rhombohedral Sb$_2$SnTe$_4$ [R$\bar{3}$m], point defect Pt$_{\mathrm{Sn}}$, 1 in 4
functional: r2SCAN+rVV10
ΔE$_{sub}$: 1.1 eV

Zr3In2Al [P4/mmm], Sn substituting for Al, 1 in 4
functional: r2SCAN+SOC
remark: doubtful: it includes the strain energy of another functional's geometry
ΔE$_{sub}$: 0.0 eV

monoclinic Nb$_2$PdS$_6$ [C2/m], point defect N$_{\mathrm{S}}$ (site 1 of 3), 1 in 18
functional: r2SCAN
remark: doubtful: it includes the strain energy of another functional's geometry
ΔE$_{sub}$: 2.3 eV

monoclinic BaK$_2$S$_4$Th [P2/m], point defect Cl$_{\mathrm{S}}$ (next to 2 Ba, 3 K and 1 Th), 1 in 16
functional: r2SCAN
ΔE$_{sub}$: 0.3 eV

hexagonal KPZn [P6$_3$/mmc], point defect As$_{\mathrm{P}}$, 1 in 8
functional: HSE06
ΔE$_{sub}$: -0.1 eV

orthorhombic La$_2$Rh$_4$Si$_3$Ti [C222], point defect Zn$_{\mathrm{Si}}$ (4-fold site), 1 in 9
functional: rev-vdW-DF2
remark: doubtful: it includes the strain energy of another functional's geometry
ΔE$_{sub}$: 1.1 eV

tetragonal Ir$_2$NbRh [P4/mmm], point defect Mo$_{\mathrm{Nb}}$, 1 in 8
functional: OFR2
remark: doubtful: it includes the strain energy of another functional's geometry
ΔE$_{sub}$: 1.4 eV

orthorhombic In$_3$Mg$_5$Sr$_2$ [C222], point defect Ba$_{\mathrm{Sr}}$, 1 in 6
functional: PET-OMat-S (machine-learned potential)
ΔE$_{sub}$: -0.1 eV

monoclinic Ag$_3$Cu$_2$La$_2$ [C2/m], point defect Au$_{\mathrm{Ag}}$ (11-fold site), 1 in 12
functional: MS-PBEl
remark: doubtful: it includes the strain energy of another functional's geometry
ΔE$_{sub}$: -0.8 eV

trigonal MoP [P3m1], point defect Y$_{\mathrm{Mo}}$, 1 in 18
functional: PBEsol
ΔE$_{sub}$: 0.5 eV

tetragonal Cu$_2$S$_4$SnZn [I$\bar{4}$2m], point defect Y$_{\mathrm{Sn}}$, 1 in 4
functional: PBEsol
ΔE$_{sub}$: -2.8 eV

orthorhombic Ir$_3$La$_2$RhSi$_4$ [C222], point defect Al$_{\mathrm{Si}}$ (next to 4 Ir and 1 Si), 1 in 12
functional: HSE06
ΔE$_{sub}$: 0.4 eV

tetragonal RuSn$_2$ [I4/mcm], point defect In$_{\mathrm{Sn}}$, 1 in 16
functional: PET-OMAD-S (machine-learned potential)
ΔE$_{sub}$: 0.3 eV

monoclinic In$_2$O$_7$Si$_2$ [C2/m], point defect Mn$_{\mathrm{In}}$, 1 in 6
functional: r2SCAN
ΔE$_{sub}$: 0.1 eV

Sc2TiRu3Si3 [Cm], Ni substituting for Si (next to 3 Ru, 4 Sc and 2 Ti), 1 in 9
functional: PBEsol
remark: doubtful: it relaxed to a cell whose proportions differ from the given one's by over 8%
ΔE$_{sub}$: 1.6 eV

monoclinic Cd$_3$Mg$_2$S$_8$Zn$_3$ [Pm], point defect Cu$_{\mathrm{Mg}}$ (site 2 of 2), 1 in 4
functional: r2SCAN+D3(BJ)-ATM
remark: doubtful: it includes the strain energy of another functional's geometry
ΔE$_{sub}$: 3.5 eV